Computed values

| Compound | Symmetry | Case | Method | Remark | Result |
|---|---|---|---|---|---|
| Sr$_{2}$N$_{2}$Cl | C2/c | - | PET-OMat-S (machine-learned potential) | - | lowest zone-centre optic mode frequency (negative when imaginary) 72.71 cm^-1 |
| Ti$_{4}$AuInC$_{2}$ | P$\bar{6}$m2 | Al at the In position ($\mathrm{Al_{In}}$), 1 in every 4 substituted | DFT-HSE06 | - | DOS near E$_{F}$ (about ±0.4 eV) 0.435 states/eV per atom |
| Mn$_{2}$Fe$_{3}$Pt$_{2}$Ni$_{3}$ | P4mm | Au at the Ni position ($\mathrm{Au_{Ni}}$) (site 2 of 3), dopant: Au, 8.33% | r2SCAN+rVV10 | not the ground state | DOS near E$_{F}$ (about ±0.4 eV) 0.667 states/eV per atom; spin polarization near the Fermi level -53.95 %; net μ$_{spin}$ per cell 79.78 μ_B; largest atomic spin magnetic moment 4.063 μ_B |
| La$_{2}$Fe$_{2}$P$_{2}$N(110) slab | C2/m | 6.9-Å-thick slab | DFT-r2SCAN | - | surface formation energy 1.36 J m⁻² |
| Mg$_{2}$MnI$_{6}$ | P$\bar{3}$1m | - | SCAN+rVV10 | - | enthalpy of formation -1.28 eV atom⁻¹ |
| HfCo$_{5}$ | F$\bar{4}$3m | neutral antisite Co on the Hf sublattice ($\mathrm{Co_{Hf}}$), 24-atom supercell, Co-rich conditions | DFT-PBEsol | - | formation energy E$_{f}$ 1.58 eV |
| Y$_{4}$AlSe$_{2}$ | Cmcm | - | MACE-MPA-0 (machine-learned potential) | - | enthalpy of formation -1.13 eV atom⁻¹ |
| MgZn$_{4}$S$_{4}$Se | Imm2 | Ga at the Mg position ($\mathrm{Ga_{Mg}}$), 1 in every 5 substituted | DFT-HSE06 | doubtful: the cell isn't fully relaxed | substitutional energy 3.06 eV |
| PtAg$_{3}$ | Pm$\bar{3}$m | Ga at the Ag position ($\mathrm{Ga_{Ag}}$), 1 in every 24 substituted | DFT-r2SCAN | - | DOS near E$_{F}$ (about ±0.4 eV) 0.243 states/eV per atom |
| Hf$_{4}$TiS$_{4}$Se$_{6}$ | P3m1 | neutral interstitial Se ($\mathrm{Se_{i}}$), 45 atoms per supercell, pure elements as reference | HSE06+D3(BJ) | doubtful: it includes the strain energy of another functional's geometry | formation energy E$_{f}$ 1.47 eV |
| B2 IrAl | - | Pb at the Al position ($\mathrm{Pb_{Al}}$), dopant: Pb, 6.25% | DFT-PBEsol | - | DOS near E$_{F}$ (about ±0.4 eV) 0.516 states/eV per atom |
| Sc5Co4Ga | P4/mmm | - | DFT-PBEsol | without LO-TO splitting | highest optical phonon frequency at Γ 316 cm^-1 |